First-principles data

| Formula | System | Functional | Remark | E_sol relative to monoclinic TaON (taken up) and monoclinic ZrO2 (given off) [eV per Ta] |
|---|---|---|---|---|
| freestanding (001)-oriented ZrO2 thin film 6 cation layers thick, cut from the ferroelectric orthorhombic Pca2_1 phase | c-polar, 1×2 cell, 2 OH⁻ on the +P face and 2 H⁺ on the −P face, 1 Ta-for-Zr and 1 N-for-O per 53 Å² cell, dopants in the surface cation layer at the −P end | one-shot HSE06 on r2SCAN+rVV10 orbitals and geometries | not checked against measurements | -0.489 |